Computed values

When an In atom (neighbours O at 2.00, 2.12, 2.13 and 2.18 Å; H at 1.93 Å; nearest metal Ga at 3.08 Å; 1.93 Å from the defect) at an O vacancy holding one H (charge 0; as H on metal; the missing O was bonded to 2 In and 1 Zn; nearest metals In at 1.8 Å, In at 2.0 Å, In at 2.6 Å, Ga at 3.2 Å and Ga at 3.3 Å) in a-InGaZnO₄ (cooling rate 270 K/ps) is calculated with HSE06 on r2SCAN geometries (remark: not checked against measurements; a learned potential made the glass; this method's Ga and In couplings were 30 to 70% too small in two measured radicals; the isotropic part lacks core polarization; this form is never the stable one in HSE06), the isotropic hyperfine constant A_iso of ¹¹⁵In is 152 MHz, the smallest-magnitude principal value of the ¹¹⁵In hyperfine tensor is 143 MHz, the middle eigenvalue of the In-115 hyperfine matrix (ordered by magnitude) is 144 MHz and the ¹¹⁵In HFCC (largest-magnitude principal component) is 170 MHz.